Simulation summary

Calculations on LaZnAs (space group Cmcm, orthorhombic) with r2SCAN+SOC yield a density of states within about 0.4 eV of the Fermi level of 0.357 states/eV per atom.

With GGA-PBEsol, we obtain for BaPbCdO₂Br₂ (space group Cm, monoclinic) a volume of 23.9 Å³/atom.